We ran r2SCAN meta-GGA on Ca₂LaMg₃ (P4/mmm) and found that its electronic density of states near the Fermi level (within about 0.2 eV) is 0.941 states/eV per atom, its unscreened plasma energy averaged over polarisation directions is 3.346 eV, its intraband plasma energy for polarisation parallel to the basal plane is 3.613 eV, its c-axis Drude plasma frequency is 2.736 eV, its (ρλ)_avg over directions is 18.39 10⁻¹⁶ Ω m² and its product of resistivity and electron mean free path in the ab plane is 15.80 10⁻¹⁶ Ω m². When BiIrTi₆ (Pm3̄) (+1.5% equibiaxial strain in (001), other strain components zero) is calculated with GGA-PBEsol, the electronic density of states near the Fermi level (within about 0.2 eV) is 1.129 states/eV per atom, the strain energy Es is 7.607 meV atom⁻¹ and the average in-plane stress (tensile positive) is 4.684 GPa. We ran HSE06 hybrid DFT on Ba₂GaZn (P4/mmm) and found that its electronic density of states near the Fermi level (within about 0.2 eV) is 0.632 states/eV per atom, its mean carrier speed at the Fermi energy is 4.455 10⁵ m/s, its VRH shear modulus G is 17.05 GPa, its Hill Young's modulus EH is 40.91 GPa, its single-crystal elastic constant C11 is 46.83 GPa and its single-crystal elastic constant C12 is 7.32 GPa. When Mo2AlSb3 (P-4m2) is calculated with GGA-PBEsol, the electronic density of states near the Fermi level (within about 0.2 eV) is 0.744 states/eV per atom, the degree of spin polarisation around EF is 30.79 %, the maximum site-projected spin moment is 0.397 μ_B, the unscreened plasma energy averaged over polarisation directions is 2.565 eV, the intraband plasma energy for polarisation parallel to the basal plane is 2.670 eV and the c-axis Drude plasma frequency is 2.342 eV. When Co₂MnSc₂Sn (P3̄m1) is calculated with PBEsol+SOC, the electronic density of states near the Fermi level (within about 0.2 eV) is 0.705 states/eV per atom, the maximum site-projected spin moment is 3.176 μ_B and the maximum absolute site-resolved orbital moment m_orb is 0.045 μ_B. We ran MS-B86bl on AlCu₆Ir (P4/mmm) and found that its electronic density of states near the Fermi level (within about 0.2 eV) is 0.266 states/eV per atom. We ran r2SCAN meta-GGA on Nb2Pd (Fmmm) (+1% biaxial strain in the (100) plane) and found that its electronic density of states near the Fermi level (within about 0.2 eV) is 0.703 states/eV per atom, its mean carrier speed at the Fermi energy is 5.221 10⁵ m/s, its strain energy Es is 1.840 meV atom⁻¹ and its average in-plane stress (tensile positive) is 1.720 GPa. When NiPPd (P6̄2m) (same cell size and shape as FeNiP) is calculated with r2SCAN meta-GGA, the electronic density of states near the Fermi level (within about 0.2 eV) is 0.473 states/eV per atom. We ran rMS-RPBEl on BiZr₂ (I4/mmm) and found that its electronic density of states near the Fermi level (within about 0.2 eV) is 0.766 states/eV per atom. When RuSi₂Ti (Pmn2₁) is calculated with HSE06 hybrid DFT, the electronic density of states near the Fermi level (within about 0.2 eV) is 0.407 states/eV per atom. When CuMg₂Sn (P4/mmm) is calculated with GGA-PBEsol (remark: doubtful), the electronic density of states near the Fermi level (within about 0.2 eV) is 0.342 states/eV per atom and the mean carrier speed at the Fermi energy is 10.01 10⁵ m/s. When Ti5Cu (Cmmm) is calculated with r2SCAN+rVV10, the electronic density of states near the Fermi level (within about 0.2 eV) is 1.384 states/eV per atom. We ran WC on AlCInTi₂ (P4/mmm) (same cell size and shape as Sc₂InAlC) and found that its electronic density of states near the Fermi level (within about 0.2 eV) is 1.011 states/eV per atom. We ran r2SCAN meta-GGA on Ba₂GeSi (Amm2) and found that its electronic density of states near the Fermi level (within about 0.2 eV) is 0.247 states/eV per atom, its unscreened plasma energy averaged over polarisation directions is 1.592 eV and its (ρλ)_avg over directions is 82.39 10⁻¹⁶ Ω m². When AgCu₄Pt₄Ti (Pmmm) ((100) plane strained biaxially by -3%) is calculated with GGA-PBEsol, the electronic density of states near the Fermi level (within about 0.2 eV) is 0.467 states/eV per atom, the strain energy Es is 20.76 meV atom⁻¹ and the average in-plane stress (tensile positive) is -7.591 GPa. We ran GGA-PBEsol on HfNb₅ (C2/m) (uniaxial strain ∥ [100]: -1.5%, transverse dimensions constant) and found that its electronic density of states near the Fermi level (within about 0.2 eV) is 1.511 states/eV per atom, its strain energy Es is 2.615 meV atom⁻¹ and its stress along the uniaxial loading direction (positive for tension) is -3.256 GPa. We ran HSE12 on CuInNi₂ (I4/mmm) and found that its electronic density of states near the Fermi level (within about 0.2 eV) is 0.215 states/eV per atom and its mean carrier speed at the Fermi energy is 10.95 10⁵ m/s. We ran r2SCAN+rVV10 on Se₃SnTeZr (P3m1) and found that its electronic density of states near the Fermi level (within about 0.2 eV) is 0.174 states/eV per atom. We ran DFT-LDA on LaSc₄ (I4/mmm) and found that its electronic density of states near the Fermi level (within about 0.2 eV) is 1.868 states/eV per atom. When CCuS₂Ta₂ (P3m1) is calculated with DFT-LDA, the electronic density of states near the Fermi level (within about 0.2 eV) is 0.224 states/eV per atom. We ran GGA-PBEsol on CoGa₃Ni₂ (P4/mmm) (under an applied pressure of 4 GPa) and found that its electronic density of states near the Fermi level (within about 0.2 eV) is 0.539 states/eV per atom. We ran HSE12s on PtZn₃ (Pmm2) and found that its electronic density of states near the Fermi level (within about 0.2 eV) is 0.245 states/eV per atom, its mean carrier speed at the Fermi energy is 11.30 10⁵ m/s, its VRH shear modulus G is 51.74 GPa, its Hill Young's modulus EH is 136.8 GPa, its VRH Poisson's ratio is 0.322 and its polycrystalline longitudinal sound velocity is 4.192 km s⁻¹. When HfZrSe2Te2 (P-3m1) is calculated with rVV10, the electronic density of states near the Fermi level (within about 0.2 eV) is 0.269 states/eV per atom, the VRH shear modulus G is 19.95 GPa, the Hill Young's modulus EH is 49.38 GPa, the single-crystal elastic constant C11 is 82.02 GPa, the single-crystal elastic constant C12 is 16.88 GPa and the single-crystal elastic constant C13 is 13.36 GPa. We ran HSE06 hybrid DFT on cobalt monoboride (P6̄m2) (same cell size and shape as RuB) and found that its electronic density of states near the Fermi level (within about 0.2 eV) is 0.242 states/eV per atom, its degree of spin polarisation around EF is -7.95 % and its maximum site-projected spin moment is 1.698 μ_B. We ran HSE06 hybrid DFT on Mo₃Rh (P6₃/mmc) and found that its electronic density of states near the Fermi level (within about 0.2 eV) is 0.927 states/eV per atom. When As₂InZn (P2/m) (same cell size and shape as InAuAs₂) is calculated with HSE06 hybrid DFT, the electronic density of states near the Fermi level (within about 0.2 eV) is 0.380 states/eV per atom and the mean carrier speed at the Fermi energy is 7.517 10⁵ m/s. When BiLa₂O₂ (I4/mmm) (strained +3.38% in shear between [001] and [100]) is calculated with HSE06 hybrid DFT, the electronic density of states near the Fermi level (within about 0.2 eV) is 0.126 states/eV per atom, the strain energy Es is 1.870 meV atom⁻¹ and the shear stress component is 0.753 GPa. When Cu₄Mg₂PtRh (I4/mmm) is calculated with GGA-PBEsol, the electronic density of states near the Fermi level (within about 0.2 eV) is 0.309 states/eV per atom. When CuHfTa (P4/mmm) is calculated with BEEF-vdW, the electronic density of states near the Fermi level (within about 0.2 eV) is 1.000 states/eV per atom. When hexagonal Mn3Ge (P63/mmc) (-2.25% uniaxial strain along [0001]) is calculated with GGA-PBEsol, the electronic density of states near the Fermi level (within about 0.2 eV) is 1.253 states/eV per atom, the degree of spin polarisation around EF is 53.49 %, the maximum site-projected spin moment is 1.427 μ_B, the strain energy Es is 6.337 meV atom⁻¹ and the stress along the uniaxial loading direction (positive for tension) is -8.034 GPa. Measurements on unstrained Mn3Ge (D0_19, P63/mmc) find an ordered moment of 2.4 μB (for Mn, 77 K, composition Mn3.4Ge). We ran rev-vdW-DF2 on AsGeLa₂Pd₂ (P6̄m2) (under an applied pressure of 2 GPa) and found that its electronic density of states near the Fermi level (within about 0.2 eV) is 0.590 states/eV per atom. When Cu6SnGe (P-6m2) is calculated with r2SCAN-L, the electronic density of states near the Fermi level (within about 0.2 eV) is 0.277 states/eV per atom.